DFT results

r2SCAN+rVV10 gives Fd-3m Y2Ti2O7(110) deposited on Fm-3m Cs2PtCl6(110) a work of separation of 0.54 J/m², a shortest distance across of 2.91 Å and an interface dipole of -0.23 eV.
r2SCAN+rVV10 predicts that a film of orthorhombic Ni$_2$Ge(001) on tetragonal Ba$_2$ZrS$_4$(001) (remark: this method failed a lab check: work of separation) has a work of separation of 1.48 J/m².
r2SCAN+rVV10 gives F-43m BAs(110) on P4/nmm LaSF(001) a work of separation of 0.38 J/m², a shortest distance across of 1.95 Å and an interface dipole of 0.65 eV.
r2SCAN+rVV10 predicts that a film of tetragonal MoSi$_2$(101) on monoclinic HgCdO$_2$(11-1) (remark: this method failed a lab check: work of separation) has a work of separation of 2.81 J/m².